Relaxed structures from a DFT study of O on As's site at the As core of the 90° Shockley partial in BAs (F-43m)

They can include metastable forms and reference structures, such as a clean host or a free molecule. Learned potentials proposed many of the starting structures, and made any amorphous part.

The defect in the dipole's cell (As287B288O, charge -1), relaxed in r2SCAN:
576
Lattice="16.5858 -16.6472 0.0114 18.557 16.6472 -0.0169 0 0 13.5337" pbc="T T T"
As 17.324 -14.205 0.035
B 19.238 -13.496 0.029
As 13.279 -11.449 0.029
As 19.153 -11.424 0.018
B 15.233 -10.742 0.025
B 21.07 -10.702 0.008
As 9.282 -8.686 0.024
As 15.202 -8.658 0.017
B 11.255 -7.966 0.008
B 17.161 -7.966 0.012
As 17.183 -5.889 0.009
B 7.257 -5.172 0.015
B 13.265 -5.175 0.008
B 19.148 -5.201 0.001
As 30.602 -3.188 0.031
As 7.189 -3.079 0.007
As 13.346 -3.087 0.007
As 19.237 -3.126 0
B 3.209 -2.43 0.032
B 15.361 -2.413 0.005
As 15.583 -0.338 0.018
B 0.978 0.354 0.049
B 17.572 0.352 -0.001
As 17.8 2.425 0.004
As 29.976 2.369 0.042
As 6.492 2.489 0.007
As 12.066 2.557 0.019
B 19.792 3.116 0.002
B 31.922 3.119 0.028
B 14.002 3.183 0.004
As 25.859 5.109 0.03
As 14.076 5.234 0.003
As 19.893 5.191 0.005
B 27.84 5.836 0.019
B 16.02 5.909 0.002
B 21.878 5.869 0.01
As 16.049 7.97 0.005
As 21.907 7.957 0.009
B 23.877 8.648 0.016
B 12.182 8.66 0.005
B 17.991 8.664 0.004
As 12.165 10.707 0.015
As 17.97 10.735 0.007
As 23.859 10.747 0.009
B 14.085 11.403 0.01
B 19.909 11.433 0.007
As 19.83 13.509 0.012
B 15.912 14.188 0.017
As 32.266 -0.377 0.051
As 2.982 -0.339 0.074
B 30.265 0.293 0.067
B 6.742 0.394 0.081
B 25.841 2.981 0.056
B 11.607 0.573 0.294
B 9.954 0.566 0.99
As 9.329 2.543 1.523
As 10.306 -3.006 1.591
As 24.452 -0.437 1.628
B 7.364 5.974 1.636
As 14.402 -14.213 1.729
B 16.33 -13.5 1.725
As 16.236 -11.428 1.715
As 22.042 -11.394 1.69
B 12.262 -10.776 1.721
B 18.173 -10.729 1.709
As 12.241 -8.668 1.707
As 18.14 -8.657 1.702
As 23.934 -8.64 1.667
B 8.293 -7.966 1.716
B 14.215 -7.965 1.71
B 20.083 -7.959 1.695
B 25.875 -7.983 1.68
As 14.234 -5.872 1.706
As 20.105 -5.893 1.69
As 25.87 -5.948 1.677
As 8.291 -5.84 1.702
B 16.218 -5.191 1.701
B 22.058 -5.212 1.68
B 27.768 -5.209 1.695
B 10.282 -5.125 1.652
As 4.241 -3.104 1.724
As 16.303 -3.111 1.702
As 22.142 -3.145 1.676
As 27.728 -3.125 1.696
B 24.108 -2.501 1.672
B 29.643 -2.477 1.727
B 6.197 -2.365 1.734
B 12.39 -2.352 1.68
B 18.295 -2.424 1.69
As 18.503 -0.352 1.683
As 29.276 -0.443 1.742
B 20.514 0.338 1.654
B 33.215 0.349 1.713
B 14.701 0.368 1.719
As 14.903 2.445 1.696
As 20.758 2.407 1.685
As 3.64 2.455 1.713
B 28.896 3.004 1.732
B 16.867 3.129 1.695
B 22.797 3.065 1.689
B 5.517 3.196 1.689
B 11.179 3.311 1.679
As 28.84 5.129 1.714
As 16.966 5.201 1.693
As 22.866 5.158 1.697
As 11.204 5.315 1.685
B 24.868 5.823 1.722
B 13.14 5.947 1.69
B 18.929 5.892 1.694
As 24.881 7.947 1.708
As 13.153 7.987 1.692
As 18.965 7.968 1.696
B 15.085 8.668 1.694
B 20.924 8.661 1.698
As 15.062 10.724 1.697
As 20.907 10.745 1.699
B 16.985 11.426 1.697
B 22.862 11.455 1.701
As 16.906 13.494 1.7
B 18.82 14.202 1.7
As 18.604 16.293 1.71
As 12.733 -0.281 1.764
B 3.961 0.376 1.776
As 26.826 2.294 1.776
As 6.031 -0.266 1.871
B 26.458 0.28 2.092
As 9.848 -0.236 3.027
B 8.35 3.281 3.245
B 9.406 -2.298 3.292
As 21.418 -0.373 3.335
B 23.409 0.282 3.291
As 8.332 5.304 3.306
As 17.33 -14.203 3.416
B 19.241 -13.491 3.413
As 13.29 -11.442 3.411
As 19.152 -11.424 3.4
B 15.241 -10.737 3.406
B 21.073 -10.718 3.389
As 9.282 -8.681 3.408
As 15.208 -8.657 3.399
As 21.041 -8.661 3.384
B 11.253 -7.951 3.393
B 17.166 -7.965 3.393
B 22.973 -7.976 3.367
As 17.187 -5.889 3.389
As 22.979 -5.935 3.373
As 11.259 -5.832 3.373
B 24.92 -5.307 3.374
B 13.256 -5.157 3.398
B 19.15 -5.199 3.381
B 7.309 -5.111 3.403
As 24.939 -3.288 3.378
As 30.617 -3.177 3.399
As 13.314 -3.061 3.404
As 19.238 -3.126 3.375
As 7.296 -2.973 3.397
B 3.193 -2.434 3.408
B 15.346 -2.405 3.398
B 21.208 -2.445 3.363
As 32.295 -0.367 3.391
As 2.966 -0.341 3.423
As 15.563 -0.331 3.432
B 30.295 0.318 3.367
B 0.988 0.356 3.406
B 11.793 0.398 3.439
B 17.576 0.354 3.396
As 23.752 2.347 3.398
As 17.805 2.426 3.385
As 29.989 2.392 3.411
As 12.028 2.485 3.366
As 6.469 2.559 3.395
B 13.978 3.148 3.384
B 19.799 3.114 3.377
B 31.936 3.129 3.401
As 25.858 5.115 3.435
As 14.063 5.215 3.379
As 19.898 5.193 3.382
B 27.848 5.842 3.409
B 16.012 5.896 3.383
B 21.884 5.874 3.385
B 10.251 5.98 3.366
As 10.249 8.007 3.37
As 16.044 7.961 3.382
As 21.916 7.968 3.387
B 12.183 8.677 3.372
B 17.987 8.658 3.386
B 23.892 8.67 3.394
As 12.166 10.727 3.372
As 17.967 10.73 3.386
As 23.886 10.783 3.389
B 14.09 11.412 3.387
B 19.905 11.428 3.389
As 19.823 13.504 3.389
B 15.926 14.194 3.388
B 26.828 -2.568 3.492
B 25.848 2.982 3.473
B 6.923 0.562 3.697
As 26.55 -0.582 3.911
B 8.569 0.558 4.402
As 24.241 -0.562 4.941
As 9.189 2.524 4.924
As 10.293 -3.004 5.042
B 20.507 0.344 5.04
B 7.371 5.957 5.024
As 14.4 -14.216 5.112
B 16.329 -13.505 5.11
As 16.235 -11.431 5.1
As 22.038 -11.388 5.089
B 12.286 -10.745 5.102
B 18.171 -10.734 5.094
As 12.255 -8.651 5.087
As 18.135 -8.663 5.087
As 23.937 -8.65 5.055
B 8.29 -7.968 5.098
B 14.224 -7.957 5.089
B 20.076 -7.97 5.077
B 25.874 -7.982 5.074
As 25.876 -5.952 5.078
As 14.241 -5.87 5.083
As 20.09 -5.91 5.074
As 8.29 -5.845 5.092
B 27.81 -5.296 5.101
B 16.223 -5.191 5.08
B 22.033 -5.239 5.064
B 10.276 -5.125 5.07
As 27.805 -3.268 5.131
As 22.087 -3.19 5.062
As 4.221 -3.123 5.092
As 16.312 -3.114 5.078
B 24.024 -2.575 5.055
B 29.669 -2.496 5.098
B 6.156 -2.369 5.087
B 18.302 -2.424 5.068
B 12.341 -2.346 5.118
As 18.516 -0.35 5.07
As 29.521 -0.398 5.095
B 33.24 0.347 5.082
B 3.84 0.371 5.13
B 14.585 0.375 5.137
As 14.888 2.444 5.083
As 20.746 2.414 5.069
As 3.635 2.46 5.095
B 16.863 3.124 5.075
B 22.768 3.087 5.069
B 28.969 3.094 5.12
B 5.52 3.214 5.092
B 11.129 3.181 5.053
As 11.175 5.242 5.052
As 16.964 5.199 5.074
As 22.856 5.173 5.079
As 28.885 5.178 5.1
B 24.853 5.848 5.102
B 13.118 5.914 5.065
B 18.929 5.887 5.075
As 13.14 7.97 5.064
As 18.964 7.964 5.076
As 24.875 7.959 5.089
B 15.081 8.649 5.07
B 20.923 8.654 5.079
As 15.065 10.705 5.068
As 20.903 10.738 5.079
B 16.987 11.421 5.077
B 22.855 11.441 5.081
As 16.916 13.493 5.077
B 18.832 14.201 5.083
As 18.637 16.295 5.086
As 5.795 -0.286 5.177
As 12.503 -0.257 5.237
As 27.006 2.348 5.185
B 27.583 0.317 5.372
As 8.674 -0.266 6.408
B 9.135 -2.329 6.667
As 21.425 -0.376 6.718
B 23.458 0.301 6.684
As 23.754 2.368 6.741
B 8.346 3.257 6.658
As 8.322 5.283 6.71
B 10.25 5.948 6.743
As 10.252 7.977 6.746
As 17.328 -14.206 6.805
B 19.239 -13.496 6.798
As 13.288 -11.442 6.797
As 19.153 -11.425 6.787
B 15.239 -10.737 6.794
B 21.07 -10.704 6.777
As 9.282 -8.68 6.793
As 15.204 -8.655 6.784
As 21.041 -8.651 6.77
B 11.257 -7.963 6.776
B 17.162 -7.965 6.779
B 22.977 -7.965 6.75
As 11.272 -5.855 6.755
As 17.181 -5.889 6.775
As 22.988 -5.918 6.756
B 24.933 -5.263 6.768
B 7.256 -5.172 6.783
B 13.266 -5.173 6.775
B 19.144 -5.202 6.767
As 24.967 -3.213 6.774
As 30.645 -3.223 6.768
As 7.188 -3.079 6.775
As 13.346 -3.086 6.773
As 19.226 -3.127 6.764
B 26.909 -2.589 6.842
B 3.212 -2.43 6.799
B 15.361 -2.412 6.769
B 21.196 -2.448 6.75
As 32.361 -0.375 6.781
As 2.987 -0.339 6.847
As 15.584 -0.337 6.78
B 30.421 0.302 6.77
B 0.988 0.353 6.823
B 6.74 0.393 6.849
B 17.574 0.353 6.756
As 17.8 2.425 6.766
As 30.003 2.374 6.812
As 6.491 2.487 6.774
As 12.066 2.557 6.784
B 25.827 3.015 6.81
B 19.791 3.115 6.762
B 31.941 3.128 6.799
B 14.003 3.184 6.767
As 25.85 5.13 6.789
As 14.075 5.236 6.764
As 19.892 5.191 6.768
B 27.841 5.844 6.785
B 16.02 5.908 6.765
B 21.877 5.87 6.772
As 16.05 7.968 6.766
As 21.906 7.957 6.774
B 12.191 8.638 6.764
B 23.877 8.647 6.783
B 17.992 8.661 6.768
As 12.185 10.673 6.773
As 17.972 10.733 6.77
As 23.859 10.747 6.776
B 14.104 11.376 6.76
B 19.911 11.432 6.773
As 19.834 13.508 6.777
B 15.943 14.18 6.772
B 11.608 0.572 7.059
As 27.231 -0.598 7.168
B 9.954 0.565 7.756
As 9.329 2.541 8.29
As 23.931 -8.653 8.435
B 25.874 -8.009 8.448
B 22.042 -5.222 8.448
B 10.281 -5.125 8.42
As 22.108 -3.155 8.445
As 10.305 -3.006 8.358
B 12.391 -2.352 8.447
As 29.48 -0.565 8.356
As 24.223 -0.413 8.415
B 20.481 0.341 8.424
B 11.18 3.308 8.446
B 7.362 5.965 8.404
As 14.402 -14.219 8.502
B 16.329 -13.504 8.497
As 16.234 -11.432 8.484
As 22.039 -11.399 8.458
B 12.253 -10.787 8.487
B 18.171 -10.733 8.477
As 12.235 -8.675 8.474
As 18.136 -8.661 8.469
B 8.291 -7.968 8.486
B 14.211 -7.97 8.477
B 20.078 -7.964 8.462
As 25.872 -5.983 8.451
As 14.23 -5.875 8.473
As 20.094 -5.9 8.458
As 8.29 -5.841 8.47
B 27.806 -5.336 8.492
B 16.213 -5.194 8.468
As 27.802 -3.318 8.518
As 4.239 -3.105 8.493
As 16.296 -3.112 8.468
B 29.701 -2.592 8.468
B 24.059 -2.498 8.453
B 6.196 -2.366 8.503
B 18.284 -2.426 8.456
As 18.484 -0.351 8.451
As 12.736 -0.28 8.53
B 33.218 0.343 8.49
B 3.958 0.373 8.55
B 14.705 0.369 8.486
As 26.733 2.304 8.547
As 14.904 2.446 8.463
As 20.746 2.409 8.451
As 3.638 2.453 8.482
B 28.868 2.971 8.494
B 16.869 3.128 8.462
B 22.781 3.073 8.454
B 5.516 3.192 8.457
As 28.825 5.111 8.478
As 16.966 5.201 8.46
As 22.859 5.162 8.463
As 11.205 5.311 8.451
B 24.862 5.819 8.495
B 13.143 5.938 8.456
B 18.93 5.89 8.461
As 24.879 7.945 8.478
As 13.159 7.973 8.459
As 18.964 7.967 8.463
B 15.09 8.658 8.459
B 20.924 8.659 8.465
As 15.072 10.711 8.462
As 20.906 10.744 8.468
B 16.991 11.419 8.464
B 22.862 11.453 8.47
As 16.919 13.487 8.465
B 18.827 14.199 8.469
As 18.607 16.289 8.489
As 6.029 -0.267 8.642
B 26.176 0.278 8.634
As 9.849 -0.236 9.794
B 8.35 3.276 10.013
B 22.966 -7.986 10.133
As 22.968 -5.949 10.137
As 11.257 -5.837 10.14
B 24.907 -5.329 10.133
B 19.141 -5.204 10.149
As 24.92 -3.315 10.129
As 19.221 -3.131 10.143
B 21.18 -2.447 10.132
B 9.407 -2.298 10.059
As 21.357 -0.373 10.123
As 32.247 -0.389 10.149
B 23.308 0.297 10.088
As 12.029 2.485 10.134
As 14.064 5.214 10.15
As 8.331 5.298 10.074
B 10.251 5.969 10.135
As 10.251 7.991 10.142
As 17.326 -14.207 10.187
B 19.237 -13.495 10.182
As 13.272 -11.46 10.178
As 19.149 -11.429 10.169
B 15.229 -10.75 10.174
B 21.069 -10.724 10.157
As 9.277 -8.693 10.175
As 15.2 -8.666 10.167
As 21.035 -8.669 10.151
B 11.247 -7.96 10.161
B 17.159 -7.972 10.161
As 17.18 -5.895 10.156
B 13.253 -5.161 10.166
B 7.308 -5.112 10.171
As 30.643 -3.216 10.178
As 13.312 -3.063 10.173
As 7.296 -2.974 10.165
B 26.822 -2.628 10.187
B 3.191 -2.435 10.179
B 15.345 -2.406 10.167
As 2.959 -0.343 10.2
As 15.562 -0.331 10.203
B 30.191 0.288 10.157
B 0.974 0.352 10.186
B 11.795 0.398 10.206
B 17.575 0.353 10.172
As 17.804 2.426 10.156
As 23.714 2.351 10.172
As 29.944 2.361 10.178
As 6.469 2.556 10.163
B 13.979 3.147 10.153
B 19.798 3.114 10.15
B 31.909 3.105 10.168
As 25.845 5.094 10.216
As 19.897 5.193 10.152
B 27.833 5.821 10.178
B 16.013 5.896 10.153
B 21.883 5.873 10.156
As 16.044 7.962 10.154
As 21.915 7.967 10.156
B 12.194 8.638 10.154
B 17.987 8.657 10.156
B 23.892 8.666 10.164
As 12.187 10.667 10.167
As 17.966 10.729 10.158
As 23.886 10.78 10.158
B 14.1 11.381 10.159
B 19.903 11.427 10.159
As 19.82 13.502 10.161
B 15.934 14.178 10.154
B 25.81 2.957 10.271
As 26.53 -0.628 10.426
B 6.924 0.56 10.465
B 8.57 0.556 11.169
As 24.257 -0.569 11.651
As 9.19 2.523 11.692
As 23.935 -8.653 11.821
B 20.072 -7.973 11.843
B 25.872 -7.988 11.839
As 25.871 -5.96 11.838
As 20.086 -5.912 11.84
B 16.22 -5.195 11.849
B 22.028 -5.241 11.826
B 10.275 -5.127 11.837
As 22.077 -3.19 11.817
As 16.309 -3.116 11.849
As 10.293 -3.006 11.809
B 24.009 -2.578 11.798
B 18.3 -2.425 11.842
B 20.503 0.342 11.838
As 20.744 2.413 11.848
B 16.863 3.124 11.846
B 11.13 3.18 11.822
As 11.176 5.24 11.824
As 16.964 5.199 11.845
B 13.12 5.909 11.842
B 18.929 5.887 11.845
B 7.37 5.954 11.791
As 13.142 7.961 11.848
As 18.963 7.964 11.846
B 15.079 8.65 11.848
B 20.923 8.654 11.849
As 20.903 10.737 11.848
B 22.855 11.441 11.848
As 14.378 -14.223 11.881
B 16.316 -13.513 11.876
As 16.227 -11.438 11.867
As 22.037 -11.39 11.856
B 12.263 -10.773 11.868
B 18.165 -10.739 11.86
As 12.243 -8.669 11.853
As 18.131 -8.667 11.853
B 8.289 -7.972 11.866
B 14.215 -7.968 11.856
As 14.236 -5.877 11.851
As 8.29 -5.848 11.858
B 27.801 -5.302 11.86
As 27.795 -3.277 11.854
As 4.22 -3.124 11.86
B 29.666 -2.526 11.854
B 6.155 -2.37 11.855
B 12.341 -2.346 11.886
As 29.418 -0.462 11.899
As 18.513 -0.352 11.855
As 5.796 -0.287 11.945
B 33.162 0.338 11.869
B 3.841 0.37 11.898
B 14.585 0.374 11.908
As 14.889 2.444 11.853
As 3.635 2.459 11.862
B 28.906 3.023 11.893
B 22.764 3.086 11.852
B 5.52 3.213 11.859
As 28.853 5.132 11.866
As 22.855 5.17 11.854
B 24.854 5.839 11.879
As 24.875 7.952 11.861
As 15.061 10.709 11.855
B 16.983 11.423 11.851
As 16.904 13.496 11.857
B 18.822 14.2 11.856
As 18.597 16.289 11.861
As 12.502 -0.257 12.006
As 26.945 2.195 11.987
B 27.4 -0.053 12.171
O 26.876 -0.877 13.207
As 8.676 -0.266 13.174
B 9.135 -2.329 13.434
B 26.866 -2.313 13.423
B 8.347 3.259 13.425
As 21.043 -8.648 13.536
B 22.979 -7.958 13.514
As 11.272 -5.857 13.521
As 22.994 -5.908 13.516
B 24.938 -5.244 13.518
As 24.98 -3.192 13.494
B 21.213 -2.447 13.519
As 21.483 -0.382 13.495
B 23.571 0.287 13.452
As 23.776 2.357 13.518
As 8.323 5.286 13.478
B 10.249 5.953 13.511
As 10.249 7.985 13.515
